monoclinic yttrium oxytungstate; DFT-HSE06; computed direct band gap 4.89 eV
Sb₂O₂BrF (P1̄, triclinic); DFT-HSE06; computed direct band gap 4.01 eV
Tl₂Cu₂SiSe₄ (Ibam, orthorhombic); DFT-HSE06; computed direct band gap 1.80 eV; computed E_gap with SO coupling 1.28 eV; density ρ 6.66 g/cc; decomposition energy ΔEd (compound minus competing phases) -9 meV/atom
cubic magnesium germanide; DFT-HSE06; computed direct band gap 1.75 eV [observed: smallest direct gap = 1.64 eV]